At the DFT-HSE06 level, Mo in an interstitial position in monoclinic hafnium dioxide (space group P21/c) (charge +2, spin 1, about Ci symmetry, nucleus: O with 4 Hf at 2.18 to 2.44 Å and 1 Mo at 2.37 Å, 2.37 Å from the atom with the most spin, mean of 2 alike) (remark: the ground state is unsure) shows a ¹⁷O principal hyperfine coupling constant (smallest in magnitude) of 0.90 MHz, an intermediate-magnitude principal value of the ¹⁷O hyperfine tensor of -1.12 MHz, a largest-magnitude principal value of the ¹⁷O hyperfine tensor of 2.96 MHz and a core-polarisation term of the isotropic ¹⁷O HFCC of -0.27 MHz. According to DFT-HSE06, Cu in an interstitial position in low quartz (silicon dioxide) (charge 0, spin 1/2, about C2 symmetry, nucleus: O with 2 Si at 1.63 to 1.64 Å and 1 Cu at 2.15 Å, 2.15 Å from the atom with the most spin, mean of 2 alike) (remark: this charge is never the stable one) has a ¹⁷O principal hyperfine coupling constant (smallest in magnitude) of -20.4 MHz, an intermediate-magnitude principal value of the ¹⁷O hyperfine tensor of -20.5 MHz, a largest-magnitude principal value of the ¹⁷O hyperfine tensor of -25.8 MHz and a core-polarisation term of the isotropic ¹⁷O HFCC of 0.85 MHz. According to DFT-HSE06, the vacancy–Ge complex (V_Al–Ge_Al) in alpha-aluminium oxide (space group R-3c) (charge +1, spin 3/2, about C3 symmetry, nucleus: O with 3 Al at 1.87 to 1.94 Å, with the most spin, mean of 3 alike) (remark: a state with opposed spins is lower; the ground state is unsure) has a ¹⁷O principal hyperfine coupling constant (smallest in magnitude) of 24.7 MHz, an intermediate-magnitude principal value of the ¹⁷O hyperfine tensor of 24.9 MHz, a largest-magnitude principal value of the ¹⁷O hyperfine tensor of -97.7 MHz and a core-polarisation term of the isotropic ¹⁷O HFCC of 34.2 MHz.